{"formula": "W₂Tc₂H₃", "sg": "Pbam, orthorhombic", "case": "(100) surface", "xc": "DFT (r2SCAN)", "surface energy per unit area [J m⁻²]": 2.4}
{"formula": "KBiScOsO6", "sg": "R3", "case": "(01-12) surface", "xc": "DFT (r2SCAN)", "remark": "perhaps lowered by a distortion", "surface energy per unit area [J m⁻²]": 1.0}
{"formula": "ZnMn₄O₅", "sg": "I4/m, tetragonal", "case": "(130) surface", "xc": "r²SCAN+U", "surface energy per unit area [J m⁻²]": 0.8}
{"formula": "Mg₃MoN₄", "sg": "C2/m, monoclinic", "case": "(201) surface", "xc": "DFT (r2SCAN)", "surface energy per unit area [J m⁻²]": 0.9}
{"formula": "Ti2NiB3", "sg": "Cmcm", "case": "(131) surface, no spin", "xc": "DFT (r2SCAN)", "surface energy per unit area [J m⁻²]": 2.9}
{"formula": "Ag₂HgGeTe₄", "sg": "I4̄2m, tetragonal", "case": "(101) surface", "xc": "r²SCAN+D4", "surface energy per unit area [J m⁻²]": 0.3}
{"formula": "Sc₂VFe₃", "sg": "P6₃/mmc, hexagonal", "case": "(101̄2) surface", "xc": "DFT (r2SCAN)", "surface energy per unit area [J m⁻²]": 2.1}
{"formula": "Fe2Co4AlGe", "sg": "R-3m", "case": "(0001) surface", "xc": "DFT (r2SCAN)", "surface energy per unit area [J m⁻²]": 2.4}
{"formula": "Tm₃B₄₉C₇", "sg": "P1, triclinic", "case": "(101) surface", "xc": "DFT (r2SCAN)", "remark": "may be polar", "surface energy per unit area [J m⁻²]": 2.7}
{"formula": "Mn₂TiSi", "sg": "P4/mmm, tetragonal", "case": "(111) surface", "xc": "DFT (r2SCAN)", "surface energy per unit area [J m⁻²]": 1.8}
{"formula": "NiAs-type MnSb", "sg": "P6₃/mmc, hexagonal", "case": "(112̄0) surface", "xc": "DFT (r2SCAN)", "surface energy per unit area [J m⁻²]": 0.9}
{"formula": "KSbTeSe", "sg": "P2₁/c, monoclinic", "case": "(110) surface", "xc": "r²SCAN+rVV10", "surface energy per unit area [J m⁻²]": 0.2}
{"formula": "Zr2Nb4Fe7", "sg": "R-3m", "case": "(11-26) surface", "xc": "DFT (r2SCAN)", "surface energy per unit area [J m⁻²]": 2.5}
{"formula": "FeBi3", "sg": "Pnma", "case": "(100) surface", "xc": "r²SCAN+rVV10", "surface energy per unit area [J m⁻²]": 0.4}
{"formula": "rock salt CaTe", "sg": "Fm3̄m, cubic", "case": "(100) surface", "xc": "r²SCAN+rVV10", "surface energy per unit area [J m⁻²]": 0.5}
{"formula": "ScVIr₅SnB₂", "sg": "Pmc2₁, orthorhombic", "case": "(102) surface", "xc": "DFT (r2SCAN)", "surface energy per unit area [J m⁻²]": 2.0}